| compound | case | theory | remark | result |
|---|---|---|---|---|
| a-In–Ga–Zn–O with cation ratio In:Ga:Zn = 1:3:2 | O atom (bonded to 2 In and 1 Ga; 2.73 Å from the defect) at an O vacancy (charge 0; the missing O was bonded to 2 Ga and 1 Zn; nearest metals Ga at 1.5 Å, Ga at 1.5 Å, Zn at 2.0 Å, Ga at 2.9 Å and Zn at 3.5 Å) | r²SCAN | such values missed their lab check; a learned potential made the glass | ¹⁷O C_Q 4.24 MHz; electric field gradient asymmetry parameter 0.69 |
| amorphous In-Zn oxide (In:Zn = 1:2) | O atom (bonded to 1 In and 3 Zn; 2.64 Å from the defect) at two interstitial H from a split H2 (charge 0; as one H on metal and a hydroxyl; the metals nearest to either H are Zn at 1.6 Å, Zn at 2.4 Å, Zn at 2.4 Å, Zn at 2.5 Å and In at 2.6 Å) | r²SCAN | such values missed their lab check; a learned potential made the glass | ¹⁷O C_Q -2.12 MHz; electric field gradient asymmetry parameter 0.85 |
| amorphous In-Ga oxide (In:Ga = 1:2) | O atom (bonded to 3 Ga; 3.59 Å from the defect) at interstitial H (charge +1; as a hydroxyl; nearest metals Ga at 2.5 Å, Ga at 2.6 Å, Ga at 2.8 Å, Ga at 2.9 Å and In at 3.1 Å) | HSE06 on r2SCAN geometries | such values missed their lab check; a learned potential made the glass; includes a lasting rearrangement of the glass | ¹⁷O C_Q 5.50 MHz |
| a-InGaZnO4 (low density, 5.53 g/cc) | O atom (neighbours Ga at 1.82 Å (which has 4 O), Zn at 1.91 Å (3 O), Zn at 2.04 Å (5 O); 3.03 Å from the defect) at an O vacancy holding one H (charge -1; as H on metal; the missing O was bonded to 3 In and 1 Zn; nearest metals Zn at 2.1 Å, In at 2.3 Å, In at 2.5 Å, In at 2.5 Å and In at 2.8 Å) | LAK on r2SCAN geometries | such values missed their lab check; a learned potential made the glass; it may ionize in a larger cell; metals trap two of the electrons, and in HSE06 such forms are almost never as stable as charge +1; the sign means little, as η is near 1 | ¹⁷O C_Q 4.24 MHz; electric field gradient asymmetry parameter 0.94 |